| compound | symmetry | system | functional | remark | result |
|---|---|---|---|---|---|
| vacancy-compensated Be-doped Hf₀.₅Zr₀.₅O₂ in the antipolar Pbca structure, 3.12% Be on cation sites, 1.56% V_O on O sites | - | Zr₁₆Hf₁₅BeO₆₃ SQS supercell, one configuration, matched to the polar phase's (001) plane at +2% biaxial strain, own lowest-energy orientation | PBEsol | not checked against measurements | shortest edge of the pseudocubic cell 4.929 Å; middle edge of the pseudocubic cell 5.133 Å; longest edge of the pseudocubic cell 5.342 Å |
| (0001) surface of β-Si₃N₄ with NH₂ and NH coverages of 6.0 and 6.0 nm⁻² | - | surface N atom (bonded to H and Si, and to V of the adsorbate; donating an H bond to N; level with the adsorbate-free surface's top heavy atom) beside the adsorbed product of the step N-H* + VOCl3 → N-VOCl2* + HCl, at a coverage of 0.67/nm² | r2SCAN+rVV10 | the product may have lower forms | bond length N-H 1.05 Å; bond length N-Si 1.76 Å; bond length N-V (to the adsorbate) 1.77 Å; hydrogen-bond length from H to its acceptor (donated to N) 1.79 Å |
| amorphous In-Ga mixed oxide with a molar In-to-Ga ratio of 2:1 | - | O atom (of a hydroxyl; neighbours Ga at 1.91 Å (which has 5 O), In at 2.32 Å (6 O); H at 0.973 Å; 0.97 Å from the defect) at interstitial H (charge +1; as a hydroxyl; nearest metals Ga at 2.4 Å, In at 2.7 Å, Ga at 2.8 Å, Ga at 3.0 Å and In at 3.2 Å) | LAK with a full core hole on r2SCAN geometries | such values missed their lab check; a learned potential made the glass | shift of the onset of the O K-edge absorption (relative to the same atom without the defect) 1.51 eV; shift of the centroid of the O K-edge absorption (relative to the same atom without the defect) 0.60 eV |
| NbB2 | P6/mmm | interstitial O, most stable site, O next to 2 B, O taken from O2 gas | RPBE on rescaled r2SCAN geometries | not checked against measurements; the real crystal is probably full of vacancies, unlike this ideal one | solution energy (without zero-point energy) 2.14 eV; solution energy (with zero-point energy from r2SCAN) 2.22 eV |
| one additional N atom incorporated in an amorphous TiN matrix | - | single configuration, highest saddle point along the easiest infinite (percolating) pathway, N/Ti/Ti/Ti neighbours at 1.40/2.01/2.04/2.54 Å, no zero-point correction | PBEsol on rescaled r2SCAN geometries | not checked against measurements; exchange with the host's own atoms wasn't searched, and may be easier; for H in metallic glasses such barriers are mostly above the measured ones; a learned potential made the glass | activation energy of permeation (per atom, from N2 gas) 1.38 eV; activation energy of diffusion 3.47 eV |
| Al₂Cu | I4/mcm, #140 | randomly placed Mo atoms on Al sites, mean over directions with stationary atoms, defect-to-lattice-site ratio 2.9:100, or 4% of the aluminum positions | PBEsol + Kubo-Greenwood | - | residual resistivity 49.9 μΩ cm; residual resistivity per defect concentration 17 μΩ cm per % of sites |
| TaC | Fm3̄m, #225 | cadmium diffusion via vacancies, occupying the Ta lattice site, associated with a missing Ta atom | RPBE on r2SCAN geometries | the same calculation in r2SCAN missed its lab check; an upper bound | activation energy of diffusion at a fixed vacancy concentration 5.02 eV |
| non-crystalline ZrF₄ | - | reaction Zr* + 4 F* + 3 Hacac(g) → Zr vacancy + ZrF(acac)3(g) + 3 HF(g) at a top Zr atom (originally bonded to 6 F), 1.39 nm² surface cell | RPBE//r2SCAN+rVV10 | r2SCAN+rVV10 missed its lab check on which materials etch; one site of one small amorphous model | overall reaction energy per atom removed 2.40 eV |
| interstitial H defect in the near-interface region of an amorphous HfO₂/monolayer MoS₂ stack | - | distance to interface 2 = 0.5 Å, in a-HfO₂, CN(O) = 1 at q = +1, CN(S) = 1 at q = -1 | HSE06+D3(BJ) | one site in one model; one charge is only metastable; this method missed its lab check | transition level above valence band of monolayer MoS2 (+1/-1) 2.99 eV; transition level below conduction band of monolayer MoS2 (+1/-1) -0.87 eV; transition level above valence band of amorphous HfO2 (+1/-1) 3.90 eV; transition level below conduction band of amorphous HfO2 (+1/-1) 1.65 eV |
| α-cristobalite SiO₂(101) surface with 4.9 single silanol groups per nm² | - | band of the Si-O stretch of OH bonded to Si (mixed with the bend of OH bonded to Si; motion of the slab's own bonds; the lower in wavenumber of 2 such; 3 modes per cell) at the reacting site before the step O-HfCl3* + glycol → O-HfCl2(OCH2CH2OH)* + HCl (earlier: HfCl4 binds at O-H and loses Cl as HCl), cell area 1.6 nm² | r2SCAN+rVV10 | - | mean length of the stretching bonds 1.629 Å; Cartesian force constant between the bond's two atoms (along the bond) 26.2 eV/Å²; share of the named motion in the band 52 % |
| the reaction Rh(hfac)(CO)2* → Rh(hfac)(CO)* + CO* on Rh(211) precovered with 5.6 CH3 per nm² | - | 1.78 nm² cell, hfac: hexafluoroacetylacetonate | RPBE//rev-vdW-DF2 | - | energy of the transition state relative to the gas-phase reactant 2.54 eV; energy of the transition state less that on the clean surface, both relative to the gas 3.45 eV |
| the gas-phase dissociation Cr(CO)5(N2) → Cr(CO)4(N2) + CO | - | - | B2GP-PLYP-D3(BJ)//ωB97X-D3(BJ) | not checked against measurements | bond dissociation energy at 0 K 1.88 eV |
| Cu in place of Mo at the MoSi₂(110) (tetragonal) / TiN(111) (N-terminated) coincidence interface | - | Γ = 1/0.71 atoms/nm², 4:9 interface supercell, twisted by 0.1°, TiN lattice strained 0.9% and 0.6% | RPBE | not checked against measurements; an idealized interface, with no sites tried inside the TiN; the solute relaxes over 1 Å off that site | segregation energy from a substitutional site in bulk MoSi2 (negative if bound) (most stable site) -2.43 eV |
| single Sr atom on Se-deficient freestanding monolayer 1T-HfSe₂, one Se atom removed from the top surface | - | at the saddle point for penetration through the sheet | r2SCAN+rVV10 | the spin state depends on the k-mesh | Hirshfeld moment of Sr 0.00 μB; net spin moment 0.0 μB |
| AlN(10-10), with one NH2 on each top Al and one H on each top N | - | band of the Si-N stretch of NH bonded to Al and Si (mixed with the skeletal bend at Si bonded to three C and N; one mode per cell) at the reacting site after the step N-H* + SiMe3(NMe2) → N-SiMe3* + HNMe2, 0.9 nm² cell | PBEsol | not checked against measurements; the product may have lower forms; rough, from few k-points | infrared intensity (per cell, summed over both in-plane directions) 5.9 km/mol |
| (100)-oriented HfF₄ surface | - | ligand transfer F* + CH3COOH → CH3COO* + HF, which hands CH3COO to a top Hf atom (originally bonded to 6 F), 1.52 nm² surface cell | RPBE//r2SCAN+rVV10 | not checked against measurements; the product has a lower form | reaction energy (from the separated reactants to the separated products) 0.53 eV; desorption energy of the gaseous product 0.21 eV |